Calculated properties

Cu$_{2}$Au$_{12}$Zn$_{5}$ (C2/m) by r²SCAN => Cu 3d projected DOS at the Fermi level (states/eV per Cu atom) 0.15, Au 5d projected DOS at the Fermi level (states/eV per Au atom) 0.076, Zn 3d projected DOS at the Fermi level (states/eV per Zn atom) 0.005
LaRu$_{2}$SbN (Cmcm) by r²SCAN => La 5d projected DOS at the Fermi level (states/eV per La atom) 0.24, La 4f projected DOS at the Fermi level (states/eV per La atom) 0.080, Ru 4d projected DOS at the Fermi level (states/eV per Ru atom) 0.50, Sb 5s projected DOS at the Fermi level (states/eV per Sb atom) 0.018, Sb 5p projected DOS at the Fermi level (states/eV per Sb atom) 0.12, N 2p projected DOS at the Fermi level (states/eV per N atom) 0.14
SrRhInSn (R3m) by r²SCAN => Sr 4d projected DOS at the Fermi level (states/eV per Sr atom) 0.39, Rh 4d projected DOS at the Fermi level (states/eV per Rh atom) 0.58, In 5s projected DOS at the Fermi level (states/eV per In atom) 0.068, In 5p projected DOS at the Fermi level (states/eV per In atom) 0.43, Sn 5s projected DOS at the Fermi level (states/eV per Sn atom) 0.032, Sn 5p projected DOS at the Fermi level (states/eV per Sn atom) 0.46
Y5Ir2Ag2 (Cmce) by r²SCAN => Y 4d projected DOS at the Fermi level (states/eV per Y atom) 1.05, Ir 5d projected DOS at the Fermi level (states/eV per Ir atom) 0.27, Ag 4d projected DOS at the Fermi level (states/eV per Ag atom) 0.052
In$_{4}$Ga$_{5}$Bi (Pmmn) by r²SCAN => In 5s projected DOS at the Fermi level (states/eV per In atom) 0.094, In 5p projected DOS at the Fermi level (states/eV per In atom) 0.25, Ga 4s projected DOS at the Fermi level (states/eV per Ga atom) 0.073, Ga 4p projected DOS at the Fermi level (states/eV per Ga atom) 0.27, Bi 6s projected DOS at the Fermi level (states/eV per Bi atom) 0.042, Bi 6p projected DOS at the Fermi level (states/eV per Bi atom) 0.46
Ti$_{6}$NbSb (Amm2) by r²SCAN => Ti 3d projected DOS at the Fermi level (states/eV per Ti atom) 0.79, Nb 4d projected DOS at the Fermi level (states/eV per Nb atom) 0.65, Sb 5s projected DOS at the Fermi level (states/eV per Sb atom) 0.023, Sb 5p projected DOS at the Fermi level (states/eV per Sb atom) 0.086
Ca4Ag3Zn (Pmm2) by r²SCAN => Ca 3d projected DOS at the Fermi level (states/eV per Ca atom) 0.53, Ag 4d projected DOS at the Fermi level (states/eV per Ag atom) 0.024, Zn 3d projected DOS at the Fermi level (states/eV per Zn atom) 0.005
La2CrPdAs2O2 (P-4m2) by r²SCAN => O 2p projected DOS at the Fermi level (states/eV per O atom) 0.024
La$_{2}$RhGa$_{4}$Sn$_{2}$ (I4/mmm) by r²SCAN => La 5d projected DOS at the Fermi level (states/eV per La atom) 0.53, La 4f projected DOS at the Fermi level (states/eV per La atom) 0.16, Rh 4d projected DOS at the Fermi level (states/eV per Rh atom) 0.50, Ga 4s projected DOS at the Fermi level (states/eV per Ga atom) 0.083, Ga 4p projected DOS at the Fermi level (states/eV per Ga atom) 0.22, Sn 5s projected DOS at the Fermi level (states/eV per Sn atom) 0.054
LaRh6P4 (P-6m2) by r²SCAN => La 5d projected DOS at the Fermi level (states/eV per La atom) 0.29, La 4f projected DOS at the Fermi level (states/eV per La atom) 0.044, Rh 4d projected DOS at the Fermi level (states/eV per Rh atom) 0.56, P 3p projected DOS at the Fermi level (states/eV per P atom) 0.24
Ba$_{2}$YS$_{3}$ (C2/m) by r²SCAN+rVV10 => Ba 5d projected DOS at the Fermi level (states/eV per Ba atom) 0.50, Y 4d projected DOS at the Fermi level (states/eV per Y atom) 0.56, S 3p projected DOS at the Fermi level (states/eV per S atom) 0.039
SrMgInAl$_{2}$ (Imm2) by r²SCAN => Sr 4d projected DOS at the Fermi level (states/eV per Sr atom) 0.33, In 5s projected DOS at the Fermi level (states/eV per In atom) 0.020, In 5p projected DOS at the Fermi level (states/eV per In atom) 0.31, Al 3p projected DOS at the Fermi level (states/eV per Al atom) 0.21
Y$_{3}$Pd$_{5}$Cu$_{2}$ (P4/mbm) by r²SCAN => Y 4d projected DOS at the Fermi level (states/eV per Y atom) 0.58, Pd 4d projected DOS at the Fermi level (states/eV per Pd atom) 0.17, Cu 3d projected DOS at the Fermi level (states/eV per Cu atom) 0.094
ScZr$_{3}$Al$_{2}$ (Pnma) by r²SCAN => Sc 3d projected DOS at the Fermi level (states/eV per Sc atom) 1.00, Zr 4d projected DOS at the Fermi level (states/eV per Zr atom) 0.76, Al 3p projected DOS at the Fermi level (states/eV per Al atom) 0.30
TiSiTe (P4/nmm) by r²SCAN+rVV10 => Ti 3d projected DOS at the Fermi level (states/eV per Ti atom) 0.62, Si 3p projected DOS at the Fermi level (states/eV per Si atom) 0.13, Te 5s projected DOS at the Fermi level (states/eV per Te atom) 0.008, Te 5p projected DOS at the Fermi level (states/eV per Te atom) 0.13
Ba$_{4}$LaIn$_{5}$ (P4/mmm) by r²SCAN => Ba 5d projected DOS at the Fermi level (states/eV per Ba atom) 0.41, La 5d projected DOS at the Fermi level (states/eV per La atom) 0.68, La 4f projected DOS at the Fermi level (states/eV per La atom) 0.087, In 5s projected DOS at the Fermi level (states/eV per In atom) 0.046, In 5p projected DOS at the Fermi level (states/eV per In atom) 0.55